Calculated properties

## CsAc<sub>2</sub>(IO<sub>6</sub>)(O<sub>2</sub>) [P2/m, no. 10]
r²SCAN results
mean Bader basin volume (Cs): 33.6 Å³
mean Bader basin volume (Ac): 21.1 Å³
mean Bader basin volume (I): 8.4 Å³
mean Bader basin volume (O): 14.2 Å³

## Ba<sub>2</sub>GdCmO<sub>6</sub> [Fm-3m, no. 225]
r²SCAN results
mean Bader basin volume (Ba): 24.9 Å³
mean Bader basin volume (Gd): 13.6 Å³
mean Bader basin volume (Cm): 14.1 Å³
mean Bader basin volume (O): 15.0 Å³

## WMo<sub>3</sub>Te<sub>2</sub>S<sub>6</sub> [P-6m2, no. 187]
r²SCAN+rVV10 results
mean Bader basin volume (W): 13.2 Å³
mean Bader basin volume (Mo): 13.5 Å³
mean Bader basin volume (Te): 26.4 Å³
mean Bader basin volume (S): 21.7 Å³

## DyAl3 [P63/mmc]
r²SCAN results
mean Bader basin volume (Dy): 17.3 Å³
mean Bader basin volume (Al): 19.7 Å³

## LaZn<sub>3</sub>In [Cmme, no. 67]
r²SCAN results
mean Bader basin volume (La): 23.9 Å³
mean Bader basin volume (Zn): 18.9 Å³
mean Bader basin volume (In): 24.5 Å³

## C12H8N2O5 [C2/c]
r²SCAN+rVV10 results
mean Bader basin volume (C): 10.3 Å³
mean Bader basin volume (H): 5.6 Å³
mean Bader basin volume (O): 16.2 Å³
mean Bader basin volume (N): 7.2 Å³

## KBi(C<sub>2</sub>O<sub>4</sub>)<sub>2</sub>·5H<sub>2</sub>O [Fdd2, no. 43]
r²SCAN+rVV10 results
mean Bader basin volume (K): 19.8 Å³
mean Bader basin volume (Bi): 16.4 Å³
mean Bader basin volume (H): 2.0 Å³
mean Bader basin volume (C): 4.8 Å³
mean Bader basin volume (O): 17.1 Å³

## BaSrPt4 [F-43m]
r²SCAN results
mean Bader basin volume (Ba): 21.6 Å³
mean Bader basin volume (Sr): 16.6 Å³
mean Bader basin volume (Pt): 21.3 Å³

## La2RuAl [Cm]
r²SCAN results
mean Bader basin volume (La): 34.6 Å³
mean Bader basin volume (Ru): 32.6 Å³
mean Bader basin volume (Al): 16.4 Å³

## YPd<sub>3</sub>AuB [P6/mmm, no. 191]
r²SCAN results
mean Bader basin volume (Y): 16.0 Å³
mean Bader basin volume (Pd): 17.7 Å³
mean Bader basin volume (Au): 21.9 Å³
mean Bader basin volume (B): 7.1 Å³

## YPt2Si2 [P4/nmm]
r²SCAN results
mean Bader basin volume (Y): 14.8 Å³
mean Bader basin volume (Pt): 23.9 Å³
mean Bader basin volume (Si): 11.6 Å³

## NbV<sub>4</sub>Sn [F-43m, no. 216]
r²SCAN results
mean Bader basin volume (Nb): 17.4 Å³
mean Bader basin volume (V): 13.2 Å³
mean Bader basin volume (Sn): 21.7 Å³

## ScNbNi<sub>14</sub> [P4/mmm, no. 123]
r²SCAN results
mean Bader basin volume (Sc): 9.0 Å³
mean Bader basin volume (Nb): 12.3 Å³
mean Bader basin volume (Ni): 11.5 Å³

## Ba<sub>4</sub>GaBi [C2/c, no. 15]
r²SCAN results
mean Bader basin volume (Ba): 41.2 Å³
mean Bader basin volume (Ga): 47.9 Å³
mean Bader basin volume (Bi): 66.7 Å³

## Sc<sub>5</sub>Ga<sub>2</sub>Ge [I4/mcm, no. 140]
r²SCAN results
mean Bader basin volume (Sc): 13.7 Å³
mean Bader basin volume (Ga): 28.7 Å³
mean Bader basin volume (Ge): 35.6 Å³

## Ba<sub>2</sub>AgUO<sub>6</sub> [C2/m, no. 12]
r²SCAN results
mean Bader basin volume (Ag): 15.6 Å³
mean Bader basin volume (Ba): 23.8 Å³
mean Bader basin volume (U): 13.8 Å³
mean Bader basin volume (O): 14.2 Å³

## Fe<sub>2</sub>Al [Cmcm, no. 63]
r²SCAN results
mean Bader basin volume (Fe): 14.7 Å³
mean Bader basin volume (Al): 7.9 Å³

## Sc5RhPt4 [P4/mmm]
r²SCAN results
mean Bader basin volume (Sc): 10.1 Å³
mean Bader basin volume (Rh): 23.6 Å³
mean Bader basin volume (Pt): 25.2 Å³

## Mg<sub>4</sub>Au<sub>2</sub>Ge [R-3m, no. 166]
r²SCAN results
mean Bader basin volume (Mg): 6.7 Å³
mean Bader basin volume (Au): 40.9 Å³
mean Bader basin volume (Ge): 29.5 Å³

## La<sub>4</sub>InSb<sub>2</sub> [I-42d, no. 122]
r²SCAN+rVV10 results
mean Bader basin volume (La): 26.2 Å³
mean Bader basin volume (In): 41.5 Å³
mean Bader basin volume (Sb): 42.0 Å³

## Mg4Rh2GaSi [P-6m2]
r²SCAN results
mean Bader basin volume (Mg): 6.7 Å³
mean Bader basin volume (Rh): 34.4 Å³
mean Bader basin volume (Ga): 20.0 Å³
mean Bader basin volume (Si): 21.6 Å³

## VMoPt<sub>4</sub> [Pmmm, no. 47]
r²SCAN results
mean Bader basin volume (V): 9.5 Å³
mean Bader basin volume (Mo): 12.4 Å³
mean Bader basin volume (Pt): 16.8 Å³

## VMnIrAl [F-43m, no. 216]
r²SCAN results
mean Bader basin volume (V): 9.0 Å³
mean Bader basin volume (Mn): 13.1 Å³
mean Bader basin volume (Ir): 24.1 Å³
mean Bader basin volume (Al): 4.7 Å³

## C<sub>7</sub>H<sub>9</sub>NO<sub>2</sub> [P-1, no. 2]
r²SCAN+rVV10 results
mean Bader basin volume (C): 9.0 Å³
mean Bader basin volume (H): 4.9 Å³
mean Bader basin volume (O): 16.1 Å³
mean Bader basin volume (N): 14.0 Å³

## C<sub>12</sub>H<sub>10</sub>Br<sub>4</sub> [P-1, no. 2]
r²SCAN+rVV10 results
mean Bader basin volume (C): 9.2 Å³
mean Bader basin volume (H): 6.6 Å³
mean Bader basin volume (Br): 34.6 Å³

## Ba<sub>3</sub>Pd<sub>4</sub>Ag<sub>2</sub> [C2/m, no. 12]
r²SCAN results
mean Bader basin volume (Ba): 28.0 Å³
mean Bader basin volume (Pd): 24.8 Å³
mean Bader basin volume (Ag): 25.0 Å³

## SrAg<sub>9</sub>Al<sub>2</sub> [I4<sub>1</sub>/amd, no. 141]
r²SCAN results
mean Bader basin volume (Sr): 20.0 Å³
mean Bader basin volume (Ag): 20.7 Å³
mean Bader basin volume (Al): 11.6 Å³

## HfVRhAl [F-43m, no. 216]
r²SCAN results
mean Bader basin volume (Hf): 13.8 Å³
mean Bader basin volume (V): 13.5 Å³
mean Bader basin volume (Rh): 25.1 Å³
mean Bader basin volume (Al): 10.9 Å³

## Sc2Rh4ZnIn [R-3m]
r²SCAN results
mean Bader basin volume (Sc): 9.6 Å³
mean Bader basin volume (Rh): 19.4 Å³
mean Bader basin volume (Zn): 12.4 Å³
mean Bader basin volume (In): 15.6 Å³

## C16H24Br2O8 [P-1]
r²SCAN+rVV10 results
mean Bader basin volume (C): 8.3 Å³
mean Bader basin volume (H): 5.9 Å³
mean Bader basin volume (O): 15.8 Å³
mean Bader basin volume (Br): 32.7 Å³

## Nb3AuN [No. 63]
r²SCAN results
mean Bader basin volume (Nb): 14.6 Å³
mean Bader basin volume (Au): 22.9 Å³
mean Bader basin volume (N): 9.9 Å³

## Pt<sub>8</sub>Sn [I4/mmm, no. 139]
r²SCAN results
mean Bader basin volume (Pt): 16.1 Å³
mean Bader basin volume (Sn): 12.8 Å³